Simulation summary

formula, symmetry, system, method, remark, result
"Cl-terminated Si(100)-(2×1), one Cl per dimer atom", -, "etch step Cl2(g) → Cl (held as an anion, near the surface but with no covalent bond to it) + Cl (on the site's own Si and its neighbour Si), with the surface's Si-Si (the named bond) parted (the first reaction of Cl2 near the Si-Si dimer bond of (*Ge)(*Si)(*SiCl)SiCl; Ge in place of one of the site's Si neighbours), 1.18 nm² cell", r2SCAN+rVV10, -, zero-point correction to the activation barrier from the adsorbed state -0.01 eV; ΔZPE of the transition state relative to the separated reactants 0.00 eV; zero-point vibrational energy correction to the adsorption energy before reaction 0.01 eV; difference in zero-point vibrational energy between the product and the separated reactants 0.03 eV
rutile phase of TiO2, -, "(001) film at +2% biaxial strain, space group I-4, the ideal rutile cell's axes a ≤ b", LDA, not checked against measurements; its symmetry isn't settled, lattice parameter a 4.643 Å; cell parameter along the b axis 4.643 Å; c-axis lattice constant 2.886 Å; cell volume per formula unit 31.10 Å^3
low-density amorphous structure of InGaZnO4 at 4.75 grams per cubic centimetre, -, "Ga atom (bonded to 4 O; 3.25 Å from the defect) at an O vacancy holding one H (charge +1; as H on metal; the missing O was bonded to 2 In and 1 Ga; nearest metals Ga at 1.8 Å, In at 2.3 Å, In at 2.4 Å, Ga at 3.3 Å and Zn at 3.4 Å)", r²SCAN, "not checked against measurements; a learned potential made the glass; without the cell's charged background, about 0.2 eV higher per unit of positive charge; with the core hole its sign may differ", "Ga 1s XPS binding energy shift (initial-state approximation) referenced to the mean of all Ga sites in the defect-free film 0.33 eV; Ga 1s binding energy shift without final-state effects, relative to the same atom in the absence of the defect 0.43 eV"
beta-Si3N4, P63/m, "interstitial Ag, in the lowest form on its migration path", HSE06, not checked against measurements, "relaxation volume for q = +1, E_F at the VBM 4.1 Å^3; defect relaxation volume in charge state +1 at E_F = E_CBM 6.3 Å^3"